Simulation summary

With rev-vdW-DF2//r2SCAN+rVV10, we obtain for the removal of one surface atom as GeH2(g) on Ge(111), with one H on each top Ge atom, after adsorbing 1.6 H per nm² (1.25 nm² cell) (remark: not checked against measurements; a rebuilt layer, which a real surface needn't reach; an upper bound) an E_rem, lowest value among the sites found, any ligands sourced from the surface of 2.93 eV.
Calculations on a surface Mo atom (bonded to 10 Mo, and to 2 C of the adsorbate; 0.1 Å above the adsorbate-free surface's top heavy atom; one of 2 alike) beside intact adsorbed Ru(EtCp)2 on bare Mo(110) (coverage 0.89 per nm²) with r2SCAN+rVV10 (remark: partly dissociated, with a bond stretched by over 18%) yield a shortest Mo–Mo bond of 2.70 Å, a longest Mo-Mo bond distance of 3.20 Å, a minimum substrate–adsorbate bond length d(Mo–C) of 2.29 Å and a maximum bond length r_max(Mo–C_ads) of 2.66 Å.
With ωB97X-D3(BJ), we obtain for gaseous RuH(CH2CHCH2)2(CH3O) a total dipole moment of 2.55 D.
Calculations on Y dopant on the Zn sublattice at the (21-30)-plane 180° domain wall in wurtzite ZnO (IDB* inversion domain boundary, kinks every 2½ unit cells, wall step by motion of these kinks, defect charge +1, 1 defect per 89 Å² of wall) with LDA on r2SCAN+rVV10 geometries (remark: not checked against measurements) yield an E_b of the pristine domain wall (same wall area) of 0.524 eV.